Crystal	Symmetry	System	experiment	Method	Surface energy σ [J/m²]
(111)-oriented Sc$_3$InO surface	#221	outermost layer half a layer of O, subsurface Sc$_3$In	-	r²SCAN	1.26
FeTi4S8	C2/m	(20-1) surface, ending in half a plane of Fe over 4 S	-	r²SCAN	0.37
(100)-oriented DyScSb surface	#129	outermost layer DyScSb, subsurface DyScSb	-	r²SCAN+rVV10	1.38
(110)-oriented Sr$_2$Mn$_2$SnO$_8$ surface	#12	outermost layer O, subsurface O and Sr	-	r²SCAN+U	0.93
parakeldyshite (Na2ZrSi2O7)	P-1	(001) surface, ending in NaO over SiO	-	r²SCAN	1.01
(02$\bar{3}$)-oriented Fe$_2$Co$_{13}$ surface	#2	outermost layer Fe$_2$Co$_{13}$, subsurface Fe$_2$Co$_{13}$	-	r²SCAN	2.42
(10$\bar{1}$0)-oriented ScAlCO surface	#186	outermost layer half a layer of Al$_2$O$_2$, subsurface ScC	-	r²SCAN	1.63
(11$\bar{2}$0)-oriented yttrium orthoscandate surface	#185	outermost layer Sc$_3$O$_6$, subsurface Y$_6$O$_6$	-	r²SCAN	1.15
Ca5SnTe6	C2/m	(131) surface, ending in Ca5SnTe6 over Ca5SnTe6	-	r²SCAN+rVV10	0.44
Zr2CoP	P21/m	(100) surface, ending in P over Zr	-	r²SCAN	1.75
(001)-oriented aluminum(III) oxide surface	#60	outermost layer half a layer of O, subsurface O and Al	Al2O3 (phase not stated): mean surface energy 0.9 J/m²	r²SCAN	1.97
(130)-oriented Sc$_3$CuO surface	#63	outermost layer Cu, subsurface Sc	-	r²SCAN	1.30
(112)-oriented Ho$_3$PON$_4$ surface	#140	outermost layer half a layer of P$_2$O$_2$, subsurface N	-	r²SCAN	1.68
(011)-oriented Cs(NH$_3$)OH surface	#14	outermost layer H, subsurface 2 H (out of 3 H), H (out of 3 H) and NO	-	r²SCAN+rVV10	0.30
(110)-oriented L12 NbRu$_3$ surface	-	outermost layer half a layer of Ru, subsurface NbRu	-	r²SCAN	2.71
MoN2	P-6m2	(0001) surface, ending in N over Mo	-	r²SCAN	2.05